How well do first-principles methods describe LaCo5P3 (Cmcm)?

### Density
| source | value | notes |
|---|---|---|
| r2SCAN meta-GGA | 7.42 g/cm³ | calculated |
| measured | 7.22 g/cm³ | X-ray density, X-ray diffraction |